DFT results

formula; space group; functional; calculated direct gap E_g,dir [eV]
Na2ThAs2; P-3m1; HISS; 2.278